* aqueous conversion of [Cu(C4H4O4)(H2O)2]⁻ (seesaw, singlet, ligand bound by 2 carboxyl O) to [Cu(C4H4O4)(H2O)2]⁻ (T-shaped, singlet, ligand bound by 1 carboxyl O), ligand, in any protonation state: succinate: ωB97M-V/SMD//B3LYP-D4 with 12 explicit outer waters and a learned potential's vibrations (remark: not checked against measurements; unsure by about 10 kJ/mol) standard Gibbs energy change at 25 °C 11.0 kJ/mol